{"compound": "ThSbTe", "space_group": "P4/nmm", "method": "r²SCAN+rVV10", "bulk modulus [GPa]": 76}
{"compound": "NbNiB₃", "space_group": "Cmcm", "method": "DFT-r2SCAN", "bulk modulus [GPa]": 282}
{"compound": "La₃SbN₂", "space_group": "Pmmn", "method": "DFT-r2SCAN", "bulk modulus [GPa]": 69}
{"compound": "Sn₄P₃", "space_group": "R3̄m", "method": "DFT-r2SCAN", "bulk modulus [GPa]": 54}
{"compound": "MnB₂O₄", "space_group": "Pbcn", "method": "r²SCAN+U", "bulk modulus [GPa]": 77}
{"compound": "Ti₄C₂ON", "space_group": "R3̄m", "method": "DFT-r2SCAN", "bulk modulus [GPa]": 257}
{"compound": "Y₅Pt₂O₁₂", "space_group": "C2/m", "method": "DFT-r2SCAN", "bulk modulus [GPa]": 161}
{"compound": "AgCd₂GaTe₂S₂", "space_group": "Fmm2", "method": "r²SCAN+rVV10", "bulk modulus [GPa]": 52}